Calculated properties

Calculations on Al4Se3STe2 (space group Cm) with DFT-PBEsol yield a calculated band gap Eg of 2.33 eV.
Calculations on CoMnRu4Sb2 (space group P4/mmm, no. 123) (periodic 2/2 multilayer) with DFT-r2SCAN (remark: not the ground state) yield a calculated band gap Eg of 0.00 eV.
Calculations on Al3Ru2 (space group I4/mmm, no. 139) with DFT-HSE06 yield a calculated band gap Eg of 0.00 eV.
Calculations on Ag4SSe4Si2Te (space group Cm, no. 8) (periodic 1/1 multilayer) with B3PW91 yield a calculated band gap Eg of 2.11 eV.
Calculations on Hf2NZn (space group Cmcm, no. 63) with DFT-HSE06 yield a calculated band gap Eg of 0.00 eV.
Calculations on BCLi (space group P63/mmc, no. 194) with DFT-r2SCAN yield a calculated band gap Eg of 1.09 eV.
With DFT (LDA), we obtain for a two-dimensional crystal of GeNi3Te2 (parallel bilayer, Te-on-Ge stacking) a calculated band gap Eg of 0.00 eV.
With DFT-r2SCAN, we obtain for Mo2SiGe3 (space group Amm2) a calculated band gap Eg of 0.00 eV.
Calculations on AuCuTi (space group P6/mmm, no. 191) (periodic 1/1 multilayer) with DFT-PBEsol yield a calculated band gap Eg of 0.00 eV.
Calculations on GeO4Zr (space group I41/amd, no. 141) with r2SCAN0 yield a calculated band gap Eg of 7.55 eV.
With DFT-r2SCAN, we obtain for Hf2InC (space group R-3m) a calculated band gap Eg of 0.00 eV. In the lab, Hf2InC (211 MAX phase, P63/mmc) shows a band gap of 0 eV (a metal, no gap).
With BLYP, we obtain for alpha-NbPd3 a calculated band gap Eg of 0.00 eV.
With DFT-HSE06, we obtain for ZrSnGe2O8 (space group Cmmm) (1 + 1 superlattice) a calculated band gap Eg of 3.76 eV.
Calculations on BaHgGe (space group P63/mmc) with DFT (LDA) yield a calculated band gap Eg of 0.00 eV.
Calculations on Br2Cl4CsRb (space group R-3m, no. 166) (periodic 1/1 multilayer) with MS2 yield a calculated band gap Eg of 3.08 eV.
Calculations on CaCsMgRbSb2 (space group Pmm2, no. 25) (periodic 1/1 multilayer) with WC yield a calculated band gap Eg of 1.06 eV.
With DFT-PBEsol, we obtain for Cu6SiGe (space group Pmm2) (1 + 1 superlattice) a calculated band gap Eg of 0.00 eV.
Calculations on C2HfSi (space group Pmc21, no. 26) with optB86b-vdW yield a calculated band gap Eg of 0.25 eV.
With DFT-HSE06, we obtain for Mo3Si2W3 (space group R32, no. 155) (periodic 1/1 multilayer) a calculated band gap Eg of 0.00 eV.
With B1WC, we obtain for Hg4Mg2S4SeTe (space group Cm, no. 8) a calculated band gap Eg of 1.12 eV.
Calculations on BV (space group Pnma, no. 62) with DFT-r2SCAN yield a calculated band gap Eg of 0.00 eV. In experiments on BV (Cmcm), the band gap is 0 eV (metallic, no gap).
With DFT-HSE06, we obtain for Ga2VZn (space group I-4m2, no. 119) a calculated band gap Eg of 0.00 eV.
Calculations on a two-dimensional crystal of GeSnTe2 (2L, twist angle 0°, Sn aligned over a subsurface Te atom) with DFT-HSE06 yield a calculated band gap Eg of 0.00 eV.
With DFT-HSE06, we obtain for C2Cr2MoTa (space group Pm, no. 6) a calculated band gap Eg of 0.00 eV.